DFT results

Calculations on a neutral C vacancy in HgC₄N₂H₄Br₂ [C2/m] (26-atom supercell) with LDA (remark: doubtful: the cell's symmetry or starting geometry may have kept it from a lower structure) yield a total magnetic moment per cell of 2 μB.
Calculations on the (112̄0) surface of ordered Hf₀.₅Ti₀.₅VN₂ [R3m] (slab thickness = 4.5 Å) with r²SCAN+SOC yield a mean density of states in a window of roughly ±0.2 eV centred on E_F of 0.577 states/eV per atom.
Calculations on the (101) surface of ordered Mg₂In₂.₅Ga₀.₅ [P4/mmm] (slab thickness = 12.8 Å) with HSE12s (remark: doubtful: the cells may differ in a second way, such as a distortion that only some of them made, so their differences needn't come from the stated change) yield a work function Φ of 3.71 eV.
Calculations on an Ag atom occupying a Ru lattice site in Ti-Ru-Co-Cu compound Ti₆RuCo₃Cu₂ [P4mm] (1 out of 4) with r²SCAN (remark: doubtful) yield a mean density of states in a window of roughly ±0.4 eV centred on E_F of 0.765 states/eV per atom, a spin polarization P close to the Fermi level of 21.76 % and a maximum atom-resolved spin moment of 1.512 μB.
With HSE06, we obtain for As substituting for Sn in In2SnS [I-42d] (1 in 8) (remark: doubtful: it includes the strain energy of another functional's geometry) a substitutional energy of -0.13 eV.
With HSE06, we obtain for a neutral Zn vacancy in Ba-Zn-Ga compound BaZnGa [P6₃/mmc] (24-atom supercell) a mean density of states in a window of roughly ±0.4 eV centred on E_F of 0.666 states/eV per atom.
With PBEsol, we obtain for a Sn atom occupying a Cr lattice site in Cr-Co-Ni compound CrCo₂Ni₉ [P4/mmm] (1 out of 4) a mean density of states in a window of roughly ±0.4 eV centred on E_F of 1.380 states/eV per atom, a spin polarization P close to the Fermi level of -41.12 %, a total magnetic moment per cell of 36.47 μB and a maximum atom-resolved spin moment of 1.797 μB.
Calculations on CuInSbS₄ [Imma] with PET-OMat-S (machine-learned potential) yield an isotropic shear modulus μ (Hill approximation) of 25.35 GPa, an E_Hill of 67.50 GPa, a highest zone-center phonon frequency of the computed cell of 313.8 cm⁻¹, a Poisson's ratio from the Hill-averaged bulk and shear moduli of 0.331, a longitudinal wave velocity of the polycrystalline aggregate of 4.637 km s⁻¹ and a S-wave velocity of the polycrystalline material of 2.330 km s⁻¹.
With EAM (force field), we obtain for the Co-Pt-Ni compound Co₄PtNi₃ [R3m] an elastic stiffness coefficient c44 of 56.77 GPa, a Poisson's ratio from the Hill-averaged bulk and shear moduli of 0.344, a longitudinal wave velocity of the polycrystalline aggregate of 4.905 km s⁻¹, a S-wave velocity of the polycrystalline material of 2.395 km s⁻¹ and an elastic Debye temperature θ_D of 354.7 K.
With PET-OMAD-S (machine-learned potential), we obtain for ordered MgS₀.₅Te₀.₅ [I4̄2d] a formation energy of -1.10 eV/atom.
With PBEsol, we obtain for ordered LiCl₀.₇₅Br₀.₂₅ [Pm3̄m] a threshold energy for strong absorption (10 per micrometer) of 6.423 eV, a reflectance (589 nm) of 9.743 %, a RI at 589 nm of 1.907, an optical constant k at λ = 589 nm of 0.000, a RI at 193 nm of 2.754 and an optical constant k at λ = 193 nm of 0.141.
With vdW-DF3-opt1, we obtain for a Sn atom occupying a Nb lattice site (site 2 of 2) in Ti₂WNb₂C₅ (titanium tungsten niobium carbide) [R3m] (1 out of 8) (remark: doubtful: it includes the strain energy of another functional's geometry) a substitutional energy of 5.91 eV.
Calculations on a sheet of RhNbSe2Te2 [Pm] (1 layer) with rev-vdW-DF2 (remark: doubtful) yield an EA of 4.93 eV.
Calculations on a neutral Sr vacancy in Sr₂Pd₃Ge (strontium palladium germanide) [R3̄m] (24-atom supercell) with optB88-vdW yield a mean density of states in a window of roughly ±0.4 eV centred on E_F of 0.378 states/eV per atom.
With r²SCAN, we obtain for a Li atom occupying a W lattice site in HfWSi (hafnium tungsten silicide) [Pnma] (1 out of 8) a substitutional energy of 0.82 eV.
Calculations on As substituting for Ge in GeSb4Se4 [P-3m1] (1 in 4) with MACE-MPA-0 (machine-learned potential) (remark: doubtful: it includes the strain energy of another functional's geometry) yield a substitutional energy of 0.68 eV.
Calculations on the (101̄0) surface of AuRhO₂ (gold rhodium oxide) [P6₃/mmc] (slab thickness = 5.3 Å) with r²SCAN+D3(BJ) yield an EA of 4.91 eV.
Calculations on the Sr-Zn-Al compound Sr₂Zn₃Al [P6̄m2] with PBEsol yield a mean density of states in a window of roughly ±0.4 eV centred on E_F of 0.656 states/eV per atom.
Calculations on the Zr-Mn-Zn-Cu compound ZrMnZn₃Cu [R3m] with PBEsol yield a mean density of states in a window of roughly ±0.4 eV centred on E_F of 0.614 states/eV per atom, a spin polarization P close to the Fermi level of -82.33 %, a maximum atom-resolved spin moment of 2.730 μB, a magnetocrystalline anisotropy energy E_MCA (positive favors an easy axis) of 0.002 meV per atom, a K_u of 0.020 MJ/m³ and a m_L (most magnetic element) of 0.016 μB.
With PBEsol, we obtain for HgGa₂Se₂ (mercury gallium selenide) [C2/m] a cell length a of 6.467 Å, a b lattice parameter of 3.736 Å, a c of 11.09 Å, a ρ of 6.291 g cm⁻³, a mean nearest-neighbour (NN) spacing of 2.700 Å and an average distance between Ga and its 4 nearest neighbours of 2.450 Å.
Calculations on ordered PtTe₀.₅Se₀.₅ [P6̄m2] with mBEEF yield a volume per atom of 19.5 Å³ per atom.
With HSE06, we obtain for a Cd atom occupying a Bi lattice site in Ba-Pd-Bi compound BaPd₄Bi₂ [P4₂/mnm] (1 out of 8) a mean density of states in a window of roughly ±0.4 eV centred on E_F of 0.411 states/eV per atom.
Calculations on a neutral Cd-on-P antisite (next to 1 Ag, 3 Cd and 3 La) in LaAgCdP₂ (lanthanum silver cadmium phosphide) [P3m1] (30-atom supercell) with BLYP+D3 yield a calculated occupied-unoccupied gap of 0.000 eV.
With r²SCAN+SOC, we obtain for the Sr-Pd-In compound SrPd₄In₆ [I4̄2m] a mean density of states in a window of roughly ±0.4 eV centred on E_F of 0.422 states/eV per atom.
Calculations on the (010) surface of CaPb₂Te₃ (calcium lead telluride) [Immm] (slab thickness = 12.8 Å) with HSE06 yield a mean nearest-neighbour (NN) spacing of 3.071 Å, an extent of the slab's atomic coordinates along the surface normal of 9.867 Å and a smallest interatomic separation of 3.018 Å.
Calculations on the (112̄0) surface of GeSi₆C [R3m] (slab thickness = 7.4 Å) with r²SCAN yield a mean nearest-neighbour (NN) spacing of 2.162 Å, an extent of the slab's atomic coordinates along the surface normal of 6.427 Å and a smallest interatomic separation of 1.797 Å.
With vdW-DF2, we obtain for a neutral Se-on-Ag antisite in AgSbSe3 [C2/m] (30-atom cell, from the pure elements) (remark: doubtful: it includes the strain energy of another functional's geometry) a formation energy of 0.90 eV.
Calculations on a neutral Se vacancy (site 1 of 2) in Ge₇S₂Se₂Te₃ [Cm] (56-atom host supercell, chemical potentials taken from the elemental phases) with PBEsol yield a formation energy of 2.43 eV.
Calculations on RbCrI₃ (rubidium chromium iodide) [C2/m] with r²SCAN yield a maximum atom-resolved spin moment of 3.846 μB.
Calculations on the (11-20) surface of TiVMo2N4 [P3m1] (5.6 Å film) with HSE06 yield a mean density of states in a window of roughly ±0.2 eV centred on E_F of 0.313 states/eV per atom.
With optB88-vdW, we obtain for a Pb atom occupying a Sb lattice site in ordered HfSb₀.₂₅As₀.₅P₀.₂₅ [P6̄m2] (1 out of 4) (remark: doubtful: it includes the strain energy of another functional's geometry) a substitutional energy of 1.37 eV.
Calculations on a 2D sheet of ordered HfS₀.₅Se₁.₅ with HLE17 yield an ionization potential of 7.35 eV.